Simulation summary

crystal  symmetry  functional  remark  result
SnB2O3F2  No. 157  DFT-LDA  doubtful: it includes the strain energy of another functional's geometry  energy of formation -2.66 eV per atom
ScMnAsO  No. 129  optB88-vdW  -  volume 14.2 Å³ per atom
Al5Sb2As3  No. 8  WC  doubtful  hole mass (harmonic mean over directions) 0.216 m_e
Ti4CN3  No. 65  M06-SX  -  density of states within about 0.2 eV of the Fermi level 0.218 states/eV per atom